{"formula": "Ti2N (dititanium nitride)", "sg": "P4_2/mnm, No. 136", "case": "migration of the S interstitial, at rest S takes a site of N and pushes that atom out, in the slowest direction, within the (001) plane", "xc": "PBEsol + harmonic transition-state theory on rescaled r²SCAN geometries and vibrations", "remark": "not checked against measurements; the lowest interstitial has a host atom off its site, which may take a high barrier to reach; in the undisturbed crystal it would dissolve less, bind to vacancies more strongly and perhaps move faster; one saddle of the network is mostly a move of host atoms, with an assumed prefactor; reaching this path from the most stable site may cost more", "common logarithm of the diffusion constant in m² s⁻¹ at 100 °C": -45.8, "common logarithm of the diffusion constant in m² s⁻¹ at 400 °C": -28.4, "common logarithm of the diffusion constant in m² s⁻¹ at 800 °C": -20.4, "activation energy for diffusion from the Arrhenius slope at 400 °C [eV]": 2.88, "log10 of the diffusion pre-exponential factor D0 (m²/s) at 400 °C": -6.9}
{"formula": "an extra Ar atom in amorphous Ru50Ta50", "case": "mean over cells, no tunneling", "xc": "PBEsol + harmonic transition-state theory on rescaled r²SCAN geometries and vibrations", "remark": "not checked against measurements; a site's energy may be too low, if the glass itself settled; a most stable site has a host atom moved to another place, and a lower one may have been missed; the chain of hops may not join up in DFT; for H in metallic glasses such barriers are mostly above the measured ones; a learned potential made the glass; may be off by several orders of magnitude", "decadic logarithm of the 25 °C diffusion constant in m²/s": -50.3, "decadic logarithm of the 100 °C diffusion constant in m²/s": -41.6, "decadic logarithm of the 400 °C diffusion constant in m²/s": -26.1}
{"formula": "TaB2 (tantalum diboride)", "sg": "P6/mmm, No. 191", "case": "migration of the Cl interstitial, in the slowest direction, nearly isotropic", "xc": "RPBE + harmonic transition-state theory on rescaled r²SCAN geometries and vibrations", "remark": "not checked against measurements; the real crystal is probably full of vacancies, unlike this ideal one; the small cell strains the interstitial, raising its energy; the small cell strains the saddle, raising its energy; most of the impurity would be trapped at vacancies, so a measured diffusivity would be lower", "common logarithm of the diffusion constant in m² s⁻¹ at 100 °C": -19.6, "common logarithm of the diffusion constant in m² s⁻¹ at 400 °C": -13.6, "common logarithm of the diffusion constant in m² s⁻¹ at 800 °C": -10.8, "activation energy for diffusion from the Arrhenius slope at 400 °C [eV]": 0.99, "log10 of the diffusion pre-exponential factor D0 (m²/s) at 400 °C": -6.2}
{"formula": "CoSi2 (cobalt disilicide)", "sg": "Fm-3m, No. 225", "case": "migration of the B interstitial, at rest B takes a site of Co and pushes that atom out", "xc": "r²SCAN + harmonic transition-state theory", "remark": "not checked against measurements; the lowest interstitial has a host atom off its site, which may take a high barrier to reach; in the undisturbed crystal it would dissolve less, bind to vacancies much more strongly and perhaps move faster; reaching this path from the most stable site may cost more", "common logarithm of the diffusion constant in m² s⁻¹ at 100 °C": -39.7, "common logarithm of the diffusion constant in m² s⁻¹ at 400 °C": -24.8, "common logarithm of the diffusion constant in m² s⁻¹ at 800 °C": -17.9, "activation energy for diffusion from the Arrhenius slope at 400 °C [eV]": 2.47, "log10 of the diffusion pre-exponential factor D0 (m²/s) at 400 °C": -6.3}